When ScInPbCl6 (scandium indium lead chloride) (space group P312) is calculated with DFT (LDA) (remark: doubtful: it relaxed to a cell whose proportions differ from the given one's by over 8%), the formation energy from the elements is -1.7 eV atom⁻¹.
When Sr2AuBiO6 (strontium gold bismuth oxide) (space group C2/m) is calculated with DFT-HSE06 (remark: doubtful: it includes the strain energy of another functional's geometry), the formation energy from the elements is -1.6 eV atom⁻¹.
When Mg2Pt4Zn2B (magnesium platinum zinc boride) (space group I4/mmm) is calculated with DFT-r2SCAN, the formation energy from the elements is -0.6 eV atom⁻¹.
When intermetallic BaAu2Sn2 (space group I4/mmm) is calculated with DFT-r2SCAN, the formation energy from the elements is -0.6 eV atom⁻¹.
When Sn4AuPtMg2Ba4 (space group Imm2) is calculated with SOGGA11, the formation energy from the elements is -0.7 eV atom⁻¹.
We ran PET-MAD-S 1.6 (machine-learned potential) on intermetallic TiRuAl2 (space group F-43m) and found that its formation energy from the elements is -0.6 eV atom⁻¹.
We ran DFT-r2SCAN on CaNaAt3 (space group P6_3/mmc) and found that its formation energy from the elements is -1.5 eV atom⁻¹.
When Ta3V2N5 (tantalum vanadium nitride) (space group P-6m2) is calculated with SevenNet-0 (machine-learned potential), the formation energy from the elements is -1.0 eV atom⁻¹.
We ran vdW-DF-cx on AgRhS2 (silver rhodium sulfide) (space group P-3m1) and found that its formation energy from the elements is -0.4 eV atom⁻¹.
When Pd5GeP (space group P4/mmm) is calculated with DFT-PBEsol, the formation energy from the elements is -0.5 eV atom⁻¹.
We ran AM05 on intermetallic RhPtZnCd (space group Pmmm) (remark: doubtful: it includes the strain energy of another functional's geometry) and found that its formation energy from the elements is -0.3 eV atom⁻¹.
We ran DFT (LDA) on ScNb2B6 (space group P6/mmm) and found that its formation energy from the elements is -0.9 eV atom⁻¹.
When Al4GaPSb4 (space group R3m) is calculated with DFT-PBEsol, the formation energy from the elements is -0.2 eV atom⁻¹.
When BaZn2O3 (space group Immm) is calculated with DFT (LDA), the formation energy from the elements is -2.2 eV atom⁻¹.
When intermetallic CoNi3Cu2In2 (space group Fmmm) is calculated with DFT-PBEsol, the formation energy from the elements is 0.0 eV atom⁻¹.
Measurements on Mo3Ge (Pm-3n) find a formation enthalpy of -21 kJ/mol. When A15 Mo3Ge is calculated with SCAN, the formation energy from the elements is -0.2 eV atom⁻¹.
We ran DFT-r2SCAN on silver metaborate (space group I-42d) and found that its formation energy from the elements is -1.6 eV atom⁻¹.
When MgZn7SSe7 (space group P3m1) is calculated with DFT-r2SCAN, the formation energy from the elements is -0.9 eV atom⁻¹.
When intermetallic SrCaPt2Cd (space group Imm2) is calculated with PET-MAD-S 1.6 (machine-learned potential), the formation energy from the elements is -0.9 eV atom⁻¹.
When intermetallic NbVAl6 (space group P4/mmm) is calculated with PET-MAD-S 1.6 (machine-learned potential), the formation energy from the elements is -0.4 eV atom⁻¹.
Experiment gives Ce2O2S (P-3m1) a formation enthalpy of -1696.6 kJ/mol (hexagonal, 298 K). When Ce2O2S (space group P-3m1) is calculated with MACE-MPA-0 (machine-learned potential), the formation energy from the elements is -3.2 eV atom⁻¹.
When MgHgZn2Te4 (magnesium mercury zinc telluride) (space group P3m1) is calculated with PET-OMat-S (machine-learned potential), the formation energy from the elements is -0.5 eV atom⁻¹.
We ran DFT (LDA) on Pb3HgS2Se2 (space group Pmm2) (remark: doubtful: it includes the strain energy of another functional's geometry) and found that its formation energy from the elements is -0.4 eV atom⁻¹.
When TiTaV2Ge2 (space group P4mm) is calculated with DFT (LDA), the formation energy from the elements is -0.5 eV atom⁻¹.
We ran PET-MAD-S 1.6 (machine-learned potential) on MoSiSb (space group P4/nmm) and found that its formation energy from the elements is -0.1 eV atom⁻¹.
We ran DFT-HSE06 on BeZnSn2As4 (space group I-42m) (remark: doubtful: it includes the strain energy of another functional's geometry) and found that its formation energy from the elements is -0.3 eV atom⁻¹.
When HfTiWSi6 (hafnium titanium tungsten silicide) (space group P2) is calculated with SCAN (remark: doubtful: it includes the strain energy of another functional's geometry), the formation energy from the elements is -0.4 eV atom⁻¹.
Measurements on HfO2 (phase not stated) find a formation enthalpy of -3.92 eV/atom (298 K). We ran AM05 on hafnium(IV) oxide (space group C2/m) and found that its formation energy from the elements is -3.5 eV atom⁻¹.
When intermetallic ZrAu2Zn (space group P4/mmm) is calculated with DFT-HSE06 (remark: doubtful: it includes the strain energy of another functional's geometry), the formation energy from the elements is -0.4 eV atom⁻¹.
When intermetallic BaSr3Pd (space group I4mm) is calculated with PET-OMat-S (machine-learned potential), the formation energy from the elements is -0.3 eV atom⁻¹.
We ran SCAN on Cu2MgGeTe3Se (space group Cm) (remark: doubtful: it includes the strain energy of another functional's geometry) and found that its formation energy from the elements is -0.4 eV atom⁻¹.
When PbZn3S3Te (space group P3m1) is calculated with PET-MAD-S 1.6 (machine-learned potential), the formation energy from the elements is -0.7 eV atom⁻¹.